At the DFT (PBE) level, BaSnZr2O6 in Amm2 shows a mean atomic volume of 15 Å³/atom. At the r²SCAN+D3(BJ) level, ordered Ga0.75Al0.25Sb in R3m, #160 (-1% uniaxial strain parallel to [0001]) shows a mean atomic volume of 28 Å³/atom. At the PBE+D3 level, a nanosheet of Bi2Br2ClI3 shows a calculated direct gap E_g,dir of 2.730 eV. According to GLLB-SC, Sn2HfS6 in P-3m1 (-3% biaxial strain in the (0001) plane, other dimensions held) has a harmonic mean of the directional hole effective masses of 0.431 m0.